| Compound | Space group | Case | Theory | Remark | Result |
|---|---|---|---|---|---|
| rhombohedral Ta2AlC (tantalum aluminum carbide) | R3m, No. 160 | point defect Ta_i^0, 28-atom host supercell, chemical potentials taken from the elemental phases | r2SCAN+SOC | doubtful: it includes the strain energy of another functional's geometry | formation enthalpy 2.9 eV |
| Au2Sn | I4/mmm | (001) surface, 12.7 Å film | HSE | doubtful: it includes the strain energy of another functional's geometry | surface energy 1.0 J/m2 |
| TiNbMoAl | P4mm | Si substituting for Al, 1 in 8 | HSE | - | electronic DOS in a window of about ±0.4 eV centered on the Fermi energy 0.356 states/eV per atom |
| monoclinic NbWMo2C2 (niobium tungsten molybdenum carbide) | P21, No. 4 | point defect H_i^0, 24-atom supercell | HSE | - | electronic DOS in a window of about ±0.4 eV centered on the Fermi energy 0.376 states/eV per atom |